We ran the bands' velocities (r2SCAN, with PBEsol's spin-orbit correction) on Ta3W2Os (#65) and found that its plasma frequency (r2SCAN, with any SOC correction) is 4.91 eV.
We ran DFT-HSE06 on BaTeS3 (#62) and found that its theoretical smallest valence-to-conduction band separation at the same k-point is 3.00 eV, its density ρ is 4.11 g/cm3 and its energy above the lowest-energy combination of other phases is -41 meV atom⁻¹.
When the (0001) surface of strontium vanadate fluorapatite (Sr5V3O12F) is calculated with DFT-r2SCAN (remark: may be polar), the surface energy per unit area is 1.30 J m-2.
We ran r2SCAN+U on Sc2VO4 (#12) and found that its theoretical bandgap energy is 1.99 eV.